Computed values

crystal  symmetry  case  theory  result  lab value
FeSiN2  Cc, No. 9  -  r2SCAN  net spin moment 0.0 μB/atom  -
MnSnB2O6  R-3, No. 148  start: r²SCAN  G₀W₀@r2SCAN  r2SCAN+G0W0 band gap 4.82 eV; smallest same-spin direct gap from G0W0 on top of r²SCAN 4.82 eV; spin splitting of the conduction band edge (r2SCAN+G0W0) 0.00 eV; energy separation between the spin-up and spin-down valence band maxima in single-shot GW starting from r2SCAN 0.00 eV  -
Cu2SiO4  I-42m  -  r2SCAN  mean atomic volume 11 Å³ per atom  -
OsThI  P-3m1, No. 164  -  r2SCAN+rVV10  heat of formation -0.8 eV atom⁻¹  -
Pd2CuNa6O6  Immm, No. 71  -  r2SCAN  heat of formation -1.2 eV atom⁻¹  -
vanadium monoxide (VO)  P-6m2, No. 187  -  r2SCAN+U  heat of formation -2.1 eV atom⁻¹  VO (face-centred cubic, Fm-3m): formation enthalpy = -431.8 kJ/mol, or -2.238 eV/atom (298 K)
potassium tetrafluoromanganate(III) (KMnF4)  P21/c, No. 14  -  PBE  mass per unit volume 3.03 g/cm^3; atomisation energy per atom 4.21 eV atom⁻¹  -
TlSbF6  R-3  -  PBE0  heat of formation -2.4 eV atom⁻¹  -
manganese dioxide (MnO2)  Pnnm, No. 58  element: Li  r2SCAN+U  calculated energy gap Eg of the lithium-filled host 0.97 eV  -
CsFeS2O8  P-3, No. 147  -  r2SCAN+U  mass per unit volume 3.43 g/cm^3  -
titanium dioxide (TiO2)  P6222, No. 180  -  HSE06  calculated bandgap energy 5.1 eV  TiO2 (phase not stated): band gap = 3.0 eV (298 K)
bismuth phosphate (BiPO4)  I41/amd, No. 141  -  r2SCAN+rVV10  heat of formation -2.1 eV atom⁻¹  BiPO4 (monoclinic, P21/c): formation enthalpy = -1173 kJ/mol